{"formula": "S diffusion within the Σ5 symmetric tilt grain boundary with (210) boundary plane and [001] tilt axis in fcc Rh", "xc": "PBEsol", "remark": "the same calculation in r2SCAN missed its lab check", "excess energy of S on a substitutional site over the most favorable S configuration there [eV]": 0.00, "relative stability of the S_Rh–V_Rh pair (energy above the most stable S state there) [eV]": 0.98, "relative energy of the S interstitial or interstitialcy, referenced to the most stable S state there [eV]": 0.06}
{"formula": "S diffusion along the coincidence interface of Ir(111) with Si-terminated 3C-SiC(111)", "case": "matched at 4:3 surface cells, rotated by 30°, SiC strained by 1.9% and 1.9%", "xc": "PBEsol", "remark": "the same calculation in r2SCAN missed its lab check; an idealized interface", "excess energy of S on a substitutional site over the most favorable S configuration there [eV]": 0.00, "relative stability of the S_Ir–V_Ir pair (energy above the most stable S state there) [eV]": 0.64, "relative energy of the S interstitial or interstitialcy, referenced to the most stable S state there [eV]": 1.61}
{"formula": "S diffusion along the coincidence interface of Ir(111) with bcc Ta(110)", "case": "matched at 6:5 surface cells, rotated by 19.5°, Ta strained by 0.8% and -1.3%", "xc": "r²SCAN", "remark": "this method missed its lab check; an idealized interface", "excess energy of S on a substitutional site over the most favorable S configuration there [eV]": 0.20}
{"formula": "S diffusion along the coincidence interface of Mo(001) with TiN(001)", "case": "matched at 8:9 surface cells, rotated by 45°, TiN strained by -0.7% and -0.7%", "xc": "PBEsol", "remark": "the same calculation in r2SCAN missed its lab check; an idealized interface", "excess energy of S on a substitutional site over the most favorable S configuration there [eV]": 0.00, "relative stability of the S_Mo–V_Mo pair (energy above the most stable S state there) [eV]": 0.24, "relative energy of the S interstitial or interstitialcy, referenced to the most stable S state there [eV]": 0.39}
{"formula": "S diffusing along a symmetric Σ5 (310)[001] tilt boundary in BCC molybdenum", "xc": "r²SCAN", "remark": "this method missed its lab check", "excess energy of S on a substitutional site over the most favorable S configuration there [eV]": 0.56, "relative energy of the S interstitial or interstitialcy, referenced to the most stable S state there [eV]": 0.00}